{"formula": "gaseous AlCl(NMe2)", "case": "name: chloro(dimethylamido)aluminium", "xc": "binary-encounter-Bethe (BEB) theory on G0W0 levels//ωB97X-D3(BJ)", "remark": "this method missed its lab check", "peak total electron-impact ionization cross section [Å²]": 15.2}
{"formula": "gaseous V(tBu)Cl3", "case": "name: (tert-butyl)trichlorovanadium", "xc": "binary-encounter-Bethe (BEB) theory on G0W0 levels//ωB97X-D3(BJ)", "remark": "not checked against measurements", "peak total electron-impact ionization cross section [Å²]": 25.4, "electron energy at the peak of the ionization cross section [eV]": 72}
{"formula": "gaseous Hf(NH2)(NMe2)", "case": "name: amido(dimethylamido)hafnium", "xc": "binary-encounter-Bethe (BEB) theory on G0W0 levels//ωB97X-D3(BJ)", "remark": "not checked against measurements", "peak total electron-impact ionization cross section [Å²]": 18.0, "electron energy at the peak of the ionization cross section [eV]": 64}
{"formula": "gaseous HfF3(NH3)", "case": "name: amminetrifluorohafnium", "xc": "binary-encounter-Bethe (BEB) theory on G0W0 levels//ωB97X-D3(BJ)", "remark": "not checked against measurements", "peak total electron-impact ionization cross section [Å²]": 11.1, "electron energy at the peak of the ionization cross section [eV]": 94}
{"formula": "gaseous SnCl2(py)", "case": "name: dichloro(pyridine)tin", "xc": "binary-encounter-Bethe (BEB) theory on G0W0 levels//ωB97X-D3(BJ)", "remark": "this method missed its lab check", "peak total electron-impact ionization cross section [Å²]": 24.6}
{"formula": "gaseous Sb(SiH3)3", "case": "name: tris(silyl)antimony", "xc": "binary-encounter-Bethe (BEB) theory on G0W0 levels//ωB97X-D3(BJ)", "remark": "this method missed its lab check", "peak total electron-impact ionization cross section [Å²]": 19.7}
{"formula": "gaseous AlFBr", "case": "name: bromofluoroaluminium", "xc": "binary-encounter-Bethe (BEB) theory on Hartree-Fock orbitals with an ωB97M-V threshold", "remark": "this method missed its lab check", "peak total electron-impact ionization cross section [Å²]": 7.53}
{"formula": "gaseous Al(EtCp)Me", "case": "name: (ethylcyclopentadienyl)(methyl)aluminium", "xc": "binary-encounter-Bethe (BEB) theory on Hartree-Fock orbitals with an ωB97M-V threshold", "remark": "this method missed its lab check", "peak total electron-impact ionization cross section [Å²]": 22.4}
{"formula": "gaseous LaPhCl2", "case": "name: dichloro(phenyl)lanthanum", "xc": "binary-encounter-Bethe (BEB) theory on Hartree-Fock orbitals with an ωB97M-V threshold", "remark": "not checked against measurements", "peak total electron-impact ionization cross section [Å²]": 23.8, "electron energy at the peak of the ionization cross section [eV]": 70}
{"formula": "gaseous SiBr3", "case": "name: tribromosilyl radical", "xc": "binary-encounter-Bethe (BEB) theory on Hartree-Fock orbitals with an ωB97M-V threshold", "remark": "this method missed its lab check", "peak total electron-impact ionization cross section [Å²]": 14.4}
{"formula": "gaseous SnH(CF3)", "case": "name: hydrido(trifluoromethyl)tin", "xc": "binary-encounter-Bethe (BEB) theory on Hartree-Fock orbitals with an ωB97M-V threshold", "remark": "this method missed its lab check", "peak total electron-impact ionization cross section [Å²]": 8.24}
{"formula": "gaseous Ru(C4H6)(CO)3", "case": "name: (butadiene)tricarbonylruthenium", "xc": "binary-encounter-Bethe (BEB) theory on G0W0 levels//ωB97X-D3(BJ)", "remark": "not checked against measurements", "peak total electron-impact ionization cross section [Å²]": 25.4, "electron energy at the peak of the ionization cross section [eV]": 80}
{"formula": "gaseous Ge(SiH3)2", "case": "name: bis(silyl)germanium", "xc": "binary-encounter-Bethe (BEB) theory on Hartree-Fock orbitals with an ωB97M-V threshold", "remark": "this method missed its lab check", "peak total electron-impact ionization cross section [Å²]": 13.3}
{"formula": "gaseous ZnMe(SiH3)", "case": "name: methyl(silyl)zinc", "xc": "binary-encounter-Bethe (BEB) theory on G0W0 levels//ωB97X-D3(BJ)", "remark": "this method missed its lab check", "peak total electron-impact ionization cross section [Å²]": 11.1}
{"formula": "gaseous Si(CF3)F2", "case": "name: difluoro(trifluoromethyl)silicon", "xc": "binary-encounter-Bethe (BEB) theory on G0W0 levels//ωB97X-D3(BJ)", "remark": "this method missed its lab check", "peak total electron-impact ionization cross section [Å²]": 9.66}
{"formula": "gaseous SnCl2(NEt2)", "case": "name: dichloro(diethylamido)tin", "xc": "binary-encounter-Bethe (BEB) theory on Hartree-Fock orbitals with an ωB97M-V threshold", "remark": "this method missed its lab check", "peak total electron-impact ionization cross section [Å²]": 22.3}
{"formula": "gaseous NbCl5(C2H4)", "case": "name: pentachloro(ethylene)niobium", "xc": "binary-encounter-Bethe (BEB) theory on Hartree-Fock orbitals with an ωB97M-V threshold", "remark": "not checked against measurements", "peak total electron-impact ionization cross section [Å²]": 23.3, "electron energy at the peak of the ionization cross section [eV]": 74}
{"formula": "gaseous In(NHMe)", "case": "name: (methylamido)indium", "xc": "binary-encounter-Bethe (BEB) theory on Hartree-Fock orbitals with an ωB97M-V threshold", "remark": "this method missed its lab check", "peak total electron-impact ionization cross section [Å²]": 10.3}
{"formula": "gaseous YCp2(SH)", "case": "name: bis(cyclopentadienyl)(sulfanyl)yttrium", "xc": "binary-encounter-Bethe (BEB) theory on G0W0 levels//ωB97X-D3(BJ)", "remark": "not checked against measurements", "peak total electron-impact ionization cross section [Å²]": 33.3, "electron energy at the peak of the ionization cross section [eV]": 68}
{"formula": "gaseous CF2BrCF2Br", "case": "name: 1,2-dibromotetrafluoroethane", "xc": "binary-encounter-Bethe (BEB) theory on Hartree-Fock orbitals with an ωB97M-V threshold", "remark": "this method missed its lab check", "peak total electron-impact ionization cross section [Å²]": 13.0}
{"formula": "gaseous SnMe3(SiCl3)", "case": "name: trimethyl(trichlorosilyl)tin", "xc": "binary-encounter-Bethe (BEB) theory on G0W0 levels//ωB97X-D3(BJ)", "remark": "this method missed its lab check", "peak total electron-impact ionization cross section [Å²]": 27.0}
{"formula": "gaseous BCpMe2", "case": "name: (cyclopentadienyl)dimethylborane", "xc": "binary-encounter-Bethe (BEB) theory on G0W0 levels//ωB97X-D3(BJ)", "remark": "this method missed its lab check", "peak total electron-impact ionization cross section [Å²]": 20.9}
{"formula": "gaseous BMe2(dmae)", "case": "name: (2-dimethylaminoethoxy)dimethylborane", "xc": "binary-encounter-Bethe (BEB) theory on Hartree-Fock orbitals with an ωB97M-V threshold", "remark": "this method missed its lab check", "peak total electron-impact ionization cross section [Å²]": 21.4}
{"formula": "gaseous SnH2", "case": "name: tin dihydride", "xc": "binary-encounter-Bethe (BEB) theory on G0W0 levels//ωB97X-D3(BJ)", "remark": "this method missed its lab check", "peak total electron-impact ionization cross section [Å²]": 5.98}